Computed values

Calculations on YCr3Fe9 [Imm2] with r²SCAN yield a magnetic moment per atom of 1.4 μ_B/atom.